Simulation summary

At the r2SCAN+rVV10 level, an unsupported 6-cation-layer HfO2 (010) slab cleaved from the monoclinic P21/c phase (-1.5% in-plane biaxial strain, unpassivated) (remark: not checked against measurements) shows a longitudinal in-plane stress along the cell's 5.01 Å side in an equally strained bulk crystal (tension taken as positive) of -4.49 GPa, an in-plane normal stress of the equally strained bulk transverse to the 5.01 Å lattice vector (positive in tension) of -3.77 GPa, an absolute off-diagonal in-plane stress σxy of the equally strained bulk crystal (x ∥ 5.01 Å lattice vector) of 1.41 GPa, a σ_surf along the 5.01 Å cell vector (tension-positive convention) of -0.53 N/m, an in-plane surface stress normal to the 5.01 Å lattice vector (positive = tensile) of 2.73 N/m and an absolute off-diagonal component of the surface stress tensor, with one axis along the 5.01 Å cell edge of 0.23 N/m. According to r2SCAN+rVV10, a slab model of the orthorhombic Pca21 ZrO2 (010) surface (free-standing, 6 cation layers) (polar c direction, ε∥ = -1.5% (biaxial), both faces bare) (remark: not checked against measurements) has a longitudinal in-plane stress along the cell's 5.01 Å side in an equally strained bulk crystal (tension taken as positive) of -6.04 GPa, an in-plane normal stress of the equally strained bulk transverse to the 5.01 Å lattice vector (positive in tension) of -6.16 GPa, an absolute off-diagonal in-plane stress σxy of the equally strained bulk crystal (x ∥ 5.01 Å lattice vector) of 0.01 GPa, a σ_surf along the 5.01 Å cell vector (tension-positive convention) of -1.38 N/m, an in-plane surface stress normal to the 5.01 Å lattice vector (positive = tensile) of 1.67 N/m and an absolute off-diagonal component of the surface stress tensor, with one axis along the 5.01 Å cell edge of 0.00 N/m.